Calculated properties

r2SCAN+rVV10 run on AsCr₂Te₆ (P-31m) (remark: metallic, and in good metals electrons carry most of the heat) finished: bulk over shear modulus = 2.29, longitudinal sound speed = 3.44 km/s, transverse sound speed = 1.81 km/s, mean sound speed = 2.02 km/s, Debye temperature = 202 K, minimum lattice thermal conductivity = 0.44 W/(m K)
r2SCAN+rVV10 run on Sr₂InN (strontium indium nitride) (Cmcm) (remark: metallic, and in good metals electrons carry most of the heat) finished: bulk over shear modulus = 1.56, longitudinal sound speed = 3.93 km/s, transverse sound speed = 2.31 km/s, mean sound speed = 2.56 km/s, Debye temperature = 258 K, minimum lattice thermal conductivity = 0.55 W/(m K)